Simulation summary

Ca5Cl2Br8 in P4/n, No. 85 | PET-OMAD-S (machine-learned potential) | compression modulus: 32 GPa
BiRuO3 in R3c | PBEsol | density ρ: 10.09 g/cc | ⟨dNN⟩: 2.098 Å | lattice constant a: 5.735 Å | cell length c: 12.41 Å | average Ru-site bond length (6 nearest neighbors): 2.043 Å
NbWS2Se2, two-dimensional crystal | PBEsol | density of states within about 0.2 eV of the Fermi energy: 0.528 states/eV per atom
CdSbSnI in Pmmn, at 2 GPa | PBE+D3(BJ) | lattice constant a: 4.185 Å | lattice parameter b: 4.226 Å | cell length c: 12.87 Å | density ρ: 7.000 g/cc | ⟨dNN⟩: 3.032 Å | shortest Sn nearest-neighbour distance: 3.068 Å
lanthanum aluminum lutetium oxide (La2AlLuO6) in Pm, No. 6, (001) plane strained biaxially by -0.8% | PBE | volume: 16.8 A^3/atom
magnesium cadmium zinc telluride (MgCdZn2Te4) in P-4m2, No. 115 | r²SCAN | lattice constant a: 4.448 Å | cell length c: 12.72 Å | density ρ: 5.131 g/cc | ⟨dNN⟩: 2.702 Å
La3Si2N3O4 in I-4m2, No. 119 | r²SCAN | density ρ: 6.737 g/cc | ⟨dNN⟩: 2.098 Å | lattice constant a: 3.661 Å | cell length c: 21.29 Å | average Si-site bond length (5 nearest neighbors): 1.833 Å
indium aluminum phosphide (In2Al3P5) in Imm2, No. 44, (100) plane strained biaxially by -1% | HSE06@PBE | calculated VBM–CBM gap: 1.94 eV
intermetallic Co3PdMn3 in R3, No. 146 | PBEsol | formation energy from the elements: 0.11 eV atom⁻¹
lanthanum scandium vanadium oxide (La2ScVO6) in P4/mmm, No. 123, constrained to the La2ScAlO6 lattice | PBEsol | ⟨dNN⟩: 2.090 Å | average V-site bond length (6 nearest neighbors): 1.933 Å
lanthanum ruthenium aluminum oxide (La2RuAlO6) in I4/m, No. 87, (001) plane strained biaxially by -1% | PBE | net magnetization: 0.10 μB per atom
RbH2PO4 in I-42d | MACE-MPA-0 (machine-learned potential) | formation energy from the elements: -2.01 eV atom⁻¹ [experiment: formation enthalpy = -1569.7 kJ/mol (298 K)]
AlB3N4 in Pmm2, No. 25, at a pressure of 2 GPa | HSE06 | calculated VBM–CBM gap: 3.81 eV
CsBrF in I4/mmm, No. 139 | HSE03 | calculated VBM–CBM gap: 3.72 eV
intermetallic MnFe2Ni2 in I4mm, No. 107 | MEAM (force field) | volume: 11.6 A^3/atom
Ga3As2Sb in P3m1, No. 156 | RPBE (remark: without LO-TO splitting) | ω_max(Γ): 242 cm⁻¹